We ran r²SCAN+rVV10 on rescaled r²SCAN geometries on H_i in orthorhombic iridium monosilicide (space group Pnma, No. 62) (another low site, H next to 3 Ir and 2 Si, 1.75 Å from the nearest ideal Ir site) (remark: not checked against measurements) and found that its relative energy E_rel with respect to the site most favoured by r2SCAN (H with 2 Ir and 2 Si neighbours, no zero-point correction) is 0.03 eV.

We ran r²SCAN on interstitial Cl in PtAl2 (space group Fm-3m) (another low site, Cl next to 2 Al and 2 Pt, host Al displaced off the lattice sites, 1.57 Å from the nearest ideal Al site) (remark: not checked against measurements; a lower, broken-up form of the interstitial isn't counted) and found that its relative energy E_rel with respect to the site most favoured by r2SCAN (Cl with 3 Pt and 4 Al neighbours, host Al pushed off its lattice site, no zero-point correction) is 0.14 eV.

We ran r²SCAN on N_i in cubic purple plague (space group Fm-3m, No. 225) (another low site, N next to 3 Al and 1 Au, 1.51 Å from the nearest ideal Al site) (remark: not checked against measurements) and found that its relative energy E_rel with respect to the site most favoured by r2SCAN (N with 4 Al and 1 Au neighbours, no zero-point correction) is 0.07 eV.

When O_i in cubic ruthenium monosilicide (space group Pm-3m, No. 221) (another low site, O next to 2 Si and 2 Ru, 1.60 Å from the nearest ideal Si site) is calculated with r²SCAN+rVV10 on rescaled r²SCAN geometries (remark: not checked against measurements), the ΔE without ZPE vs. the lowest-energy r2SCAN site (O next to 2 Si) is 0.00 eV.

When interstitial H in Au (space group Fm-3m) (another low site, H next to 3 Au, 1.73 Å from the nearest ideal Au site) is calculated with PBEsol on rescaled r²SCAN geometries (remark: not checked against measurements), the ΔE without ZPE vs. the lowest-energy r2SCAN site (H next to 4 Au) is 0.10 eV.

We ran PBEsol on rescaled r²SCAN geometries on B_i in hexagonal tantalum nitride (space group P-6m2, No. 187) (another low site, B next to 3 N, 1.70 Å from the nearest ideal N site) (remark: not checked against measurements) and found that its relative energy (above r2SCAN's most stable site, which has B next to 1 N, host N displaced off the lattice sites; without zero-point energy) is -0.41 eV.

We ran r²SCAN on Cl_i in cubic titanium nitride (space group Fm-3m, No. 225) (another low site, Cl takes a site of N and pushes that atom out, Cl next to 6 Ti and 10 N, host N displaced off the lattice sites, 0.13 Å from the nearest ideal N site) (remark: not checked against measurements; the small cell strains the interstitial, raising its energy) and found that its relative energy E_rel with respect to the site most favoured by r2SCAN (Cl with 6 Ti and 6 N neighbours, host N pushed off its lattice site, no zero-point correction) is 0.10 eV.

When O_i in tetragonal titanium trialuminide (space group I4/mmm, No. 139) (another low site, O next to 3 Al and 1 Ti, 1.61 Å from the nearest ideal Al site) is calculated with RPBE on rescaled r²SCAN geometries (remark: not checked against measurements), the relative energy E_rel with respect to the site most favoured by r2SCAN (O with 3 Al and 2 Ti neighbours, no zero-point correction) is 0.06 eV.

We ran RPBE on rescaled r²SCAN geometries on interstitial F in NiSi (space group Pnma) (another low site, F takes a site of Si and pushes that atom out, F next to 1 Si and 2 Ni, host Si displaced off the lattice sites, 0.64 Å from the nearest ideal Si site) (remark: not checked against measurements) and found that its relative energy (above r2SCAN's most stable site, which has F next to 1 Si and 2 Ni, host Si displaced off the lattice sites; without zero-point energy) is 0.15 eV.

When interstitial P in NiAl (space group Pm-3m) (another low site, P next to 4 Ni and 2 Al, 1.41 Å from the nearest ideal Ni site) is calculated with r²SCAN (remark: not checked against measurements), the relative energy E_rel with respect to the site most favoured by r2SCAN (P with 4 Ni and 4 Al neighbours, no zero-point correction) is 0.00 eV.

When He_i in orthorhombic titanium disilicide (space group Fddd, No. 70) (another low site, He next to 2 Ti and 1 Si, 1.34 Å from the nearest ideal Si site) is calculated with RPBE on rescaled r²SCAN geometries (remark: not checked against measurements), the relative energy E_rel with respect to the site most favoured by r2SCAN (He with 1 Ti and 2 Si neighbours, host Si pushed off its lattice site, no zero-point correction) is 0.01 eV.

When interstitial O in Mo3Si (space group Pm-3n) (another low site, O next to 1 Si and 3 Mo, 1.25 Å from the nearest ideal Si site) is calculated with PBEsol on rescaled r²SCAN geometries (remark: not checked against measurements), the relative energy E_rel with respect to the site most favoured by r2SCAN (O with 1 Si and 3 Mo neighbours, no zero-point correction) is 0.15 eV.